Simulation summary

Within r2SCAN+rVV10, a surface W atom (bonded to O and 10 W, and to O of the adsorbate; 1.1 Å below the adsorbate-free surface's top heavy atom; one of 4 alike) beside reacted RuO4 (split into O2Ru (on W) and 2 × O (on W)) on (110) surface of tungsten with a 2×1 superstructure of oxygen in threefold hollows at half-monolayer coverage (coverage 0.88 per nm²) (remark: other products may be lower) is found to have a bond length d(W-O) of 2.11 Å, a minimum W–W bond length of 2.66 Å, a maximum W–W bond length of 3.33 Å and a substrate–adsorbate bond distance d(W–O) of 2.04 Å.